DFT results

Within r2SCAN, the hydrogen-containing Σ = 7 (321)[1̄11] symmetrical tilt boundary in face-centred cubic Cu (at interstitial sites, 1.05 atoms nm⁻² of solute) is found to have a shortest H-Cu distance of 1.68 Å, a Bader charge of the H solute of -0.28 e and an expansion normal to the boundary, relative to the clean one of 0.01 Å.